Computed values

Bi2O6PdSr (R3)
functional: RS-DDH
theoretical width of the largest electronic gap close to EF: 2.226 eV
theoretical highest occupied to lowest unoccupied eigenvalue gap: 2.226 eV

CsCu3S2 (P-3m1), Cl_S defect, 1 out of 12
functional: r2SCAN+D3(BJ)
ΔE_sub: 1.48 eV

BaCu2O2 (I41/amd), Hg_Cu defect, 1 out of 12
functional: GGA-PBEsol
net magnetic moment of the simulation cell (spin only): 0.994 μB
largest atomic spin magnetic moment: 0.168 μB

O5VY2 (C2/c), In_V defect, 1 out of 4
functional: HSE
theoretical width of the largest electronic gap close to EF: 2.343 eV
theoretical highest occupied to lowest unoccupied eigenvalue gap: 2.343 eV
net magnetic moment of the simulation cell (spin only): 2 μB
largest atomic spin magnetic moment: 0.772 μB

LaMgPd (P-62m), La_Mg^× defect, 27-atom host supercell, chemical potentials taken from the elemental phases
functional: AM05
remark: doubtful: it includes the strain energy of another functional's geometry
E_form: 0.45 eV

MgS3Se3Zn5 (Cm), V_S^× defect (next to 4 Zn), 36-atom host supercell, chemical potentials taken from the elemental phases
functional: HSE
E_form: 4.00 eV

CdLiRbS2 (I-4m2), Li_Cd^× defect, 25-atom host supercell, chemical potentials taken from the elemental phases
functional: r²SCAN
E_form: 0.38 eV

Cr2B (I4/mcm), Cu substituting for Cr, 1 in 16
functional: HSE
DOS within ~0.4 eV of EF: 0.430 states/eV per atom

CdCu2Nd2 (Cmmm)
functional: HSE
total magnetic moment per atom: 1.41 μ_B/atom

MgCd2Zn2O5 (I-4m2), Al substituting for Zn, 1 in 10
functional: r²SCAN
ΔE_sub: -3.70 eV

BaCu2Ni (R-3m), (11-20) face, 8.3 Å thick
functional: GGA-PBEsol
DOS within ~0.2 eV of EF: 0.590 states/eV per atom

Cd3S2Te (P3m1), (11-20) face, 8.5 Å thick
functional: r2SCAN+rVV10
CBM depth below vacuum: 4.07 eV

Sr2Pt2In (C2/c), (100) surface, 19.9 Å film
functional: HSE
theoretical bandgap: 0.00 eV

ordered Zr0.25Ti0.75Fe (P4/mmm), Zr_Fe^× defect, 32-atom host supercell, chemical potentials taken from the elemental phases
functional: MACE-MPA-0 (machine-learned potential)
E_form: 2.75 eV

AgCa4Mg (P4/mmm), Ca_i^× defect, 24-atom host supercell, chemical potentials taken from the elemental phases
functional: PET-MAD-S 1.6 (machine-learned potential)
E_form: 2.09 eV

germanium nitride (I41/amd), Mn_Ge defect (6-fold site), 1 out of 12
functional: GGA-PBEsol
ΔE_sub: -0.53 eV

Ti6MnP2 (P31m), Hf substituting for Ti (12-fold site), 1 in 18
functional: r2SCAN+rVV10+SOC
remark: doubtful: the cells may differ in a second way, such as a distortion that only some of them made, so their differences needn't come from the stated change
DOS within ~0.4 eV of EF: 0.801 states/eV per atom

Al5Zn3 (R-3m)
functional: WC
DOS within ~0.4 eV of EF: 0.361 states/eV per atom

Mo4NbW5 (P4/mmm), (110) face, 4.5 Å thick
functional: r2SCAN+SOC
DOS within ~0.2 eV of EF: 0.991 states/eV per atom

ordered K0.2Na0.8I (Immm)
functional: HSE
length of lattice vector a: 4.653 Å
length of lattice vector b: 6.692 Å
c-axis length: 23.44 Å
theoretical density: 3.483 g/cm^3
mean nearest-neighbour distance: 3.248 Å
smallest interatomic separation: 3.206 Å

Sr3SeTe2 (Immm), (001) surface, 20.6 Å film
functional: optB88-vdW
remark: doubtful: it includes the strain energy of another functional's geometry
specific surface energy: 0.75 J/m²

CoS4Zr2 (Cm), (010) face, 8.9 Å thick
functional: GGA-PBEsol
specific surface energy: 1.04 J/m²

MoPd5 (P-62m), (10-10) face, 16.5 Å thick
functional: GGA-PBEsol
specific surface energy: 2.04 J/m²

Pd14SbSn (P4/mmm), V_Pd^× defect (site 3 of 5), 32-atom host supercell, chemical potentials taken from the elemental phases
functional: SOGGA11
E_form: 0.45 eV